{"compound": "Mg4Zr4ZnCd", "space_group": "Cmmm", "method": "DFT (r2SCAN)", "avg. distance from Cd to its 12 NNs [Å]": 3.053}
{"compound": "Sc8Cd3Ag", "space_group": "C2/m, #12", "method": "DFT (r2SCAN)", "avg. distance from Cd to its 12 NNs [Å]": 3.137, "avg. distance from Ag to its 12 NNs [Å]": 3.121}
{"compound": "Au4Ag3Cd2", "space_group": "C2/m, #12", "method": "DFT (r2SCAN)", "avg. distance from Cd to its 12 NNs [Å]": 2.937}
{"compound": "Mg2CdY3PtCu2", "space_group": "Amm2, #38", "method": "DFT (r2SCAN)", "avg. distance from Cd to its 12 NNs [Å]": 3.107}
{"compound": "MgCd2Y3PtCu2", "space_group": "Amm2, #38", "method": "DFT (r2SCAN)", "avg. distance from Cd to its 12 NNs [Å]": 3.113}
{"compound": "Mg2CdY3Au2Ag", "space_group": "Amm2, #38", "method": "DFT (r2SCAN)", "avg. distance from Cd to its 12 NNs [Å]": 3.183}
{"compound": "Mg6Pt8ZnCd", "space_group": "Cmmm, #65", "method": "DFT (r2SCAN)", "avg. distance from Cd to its 12 NNs [Å]": 2.844}
{"compound": "MnAu6Cd2", "space_group": "C2/m, #12", "method": "DFT (PBEsol)", "remark": "not the ground state", "avg. distance from Cd to its 12 NNs [Å]": 2.926}